Calculated properties

1. HfZrO4 (P21), Mg on Hf's site, an ordered alloy: hybrid DFT (HSE06) (remark: the host's gap may be too narrow) (−2/0) CTL above the VBM 1.41 eV, (−2/0) CTL below the CBM 4.33 eV
2. alpha-Si3N4, Zn interstitial defect: hybrid DFT (HSE06) (remark: a lower state may be missing; the guest may have taken a host atom's site; the host's gap may be too narrow; this method missed its lab check) (−3/0) CTL above the VBM 5.41 eV, (−3/0) CTL below the CBM 0.73 eV
3. cubic Y2O3 (Ia-3, cubic), W interstitial defect: hybrid DFT (HSE06) (remark: a lower state may be missing; spin-orbit coupling matters here, and is left out; less sure for a partly filled d or f shell; a charge may not be stable; the host's gap may be too narrow; this method missed its lab check) (+4/+5) CTL above the VBM 1.73 eV, (+4/+5) CTL below the CBM 3.92 eV, (+2/+3) CTL above the VBM 3.28 eV, (+2/+3) CTL below the CBM 2.37 eV, (+1/+2) CTL above the VBM 3.50 eV, (+1/+2) CTL below the CBM 2.15 eV
4. corundum (Al2O3), C atom occupying an O lattice site: hybrid DFT (HSE06) (remark: the host's gap may be too narrow) (0/+4) CTL above the VBM 2.85 eV, (0/+4) CTL below the CBM 5.26 eV, (−1/0) CTL above the VBM 3.75 eV, (−1/0) CTL below the CBM 4.36 eV, (−2/−1) CTL above the VBM 5.55 eV, (−2/−1) CTL below the CBM 2.56 eV
5. Al on Ga's site in free-standing monolayer GaS: r2SCAN+rVV10 (remark: such values missed their lab check) (0/+1) CTL above the VBM -0.35 eV, (0/+1) CTL below the CBM 3.15 eV, ε(+1/0) vs. vacuum -6.84 eV
6. 4H-SiC (P6_3mc, hexagonal), S atom occupying a Si lattice site, Si(k) site, total magnetization 0 μ_B (q = +2) and 1 μ_B (q = +1): HISS (remark: the same atoms are lower as another defect; this method missed its lab check) (+1/+2) CTL above the VBM 2.33 eV, (+1/+2) CTL below the CBM 1.35 eV
7. Cu substitutional at the In site of freestanding single-layer InSe: dielectric-dependent range-separated hybrid r2SCAN (remark: such values missed their lab check) (0/+1) CTL above the VBM 0.52 eV, (0/+1) CTL below the CBM 2.65 eV, ε(+1/0) vs. vacuum -6.42 eV, (−1/0) CTL above the VBM 2.03 eV, (−1/0) CTL below the CBM 1.15 eV, ε(0/-1) vs. vacuum -4.92 eV
8. low quartz (SiO2), Bi atom occupying a Si lattice site, μ_tot(q = 0) = 1 μB, μ_tot(q = -1) = 0 μB: hybrid DFT (HSE06) (−1/0) CTL above the VBM 3.32 eV, (−1/0) CTL below the CBM 4.50 eV